DFT results

crystal, case, functional, remark, result
gas-phase oxidative addition IrCp(CO) + H2 → IrH2Cp(CO), -, CCSD(T)//ωB97X-D3(BJ), the same calculation in ωB97M-V missed its lab check on transition metals' reaction enthalpies; strong spin-orbit coupling is left out, enthalpy of reaction at 298 K -260.9 kJ mol⁻¹
protolytic elimination of HCl from SiHCl3 + CH3OH to form SiHCl2OCH3 in the gas phase, -, r²SCAN-D4//ωB97X-D3(BJ), -, enthalpy of reaction at 298 K -26.2 kJ mol⁻¹
gas-phase protolysis Ru(dmpd)2 + HCOOH → Ru(HCOO)(dmpd) + Hdmpd, "Hdmpd: 2,4-dimethyl-1,3-pentadiene, dmpd: 2,4-dimethylpentadienyl", PBE0-D3(BJ)//ωB97X-D3(BJ), the same calculation in ωB97M-V missed its lab check on transition metals' reaction enthalpies, enthalpy of reaction at 298 K 85.2 kJ mol⁻¹
metathesis reaction AlH(CH3)2 + Zn(C2H5)2 → AlH(C2H5)(CH3) + Zn(C2H5)(CH3) in the gas phase, -, r²SCAN-D4//ωB97X-D3(BJ), not checked against measurements, enthalpy of reaction at 298 K -1.7 kJ mol⁻¹
gas-phase reaction SnMe3(OiPr) → SnHMe3 + Me2CO, -, CCSD(T)//PBE0-D3(BJ), not checked against measurements, reaction enthalpy at 298 K 85.7 kJ mol⁻¹
gas-phase reaction InH3 + HF → InH2F + H2, -, r²SCAN-D4//PBE0-D3(BJ), not checked against measurements, reaction enthalpy at 298 K -76.6 kJ mol⁻¹
gas-phase reaction Si(OtBu)4 + NH3 → Si(NH2)(OtBu)3 + tBuOH, -, r²SCAN-D4//PBE0-D3(BJ), not checked against measurements, reaction enthalpy at 298 K 58.4 kJ mol⁻¹
reaction of RuCl2(CO)3 with Si2H6 to form Ru(SiH3)Cl(CO)3 and SiH3Cl in the gas phase, -, PBE0-D3(BJ)//ωB97X-D3(BJ), not checked against measurements, enthalpy of reaction at 298 K -115.2 kJ mol⁻¹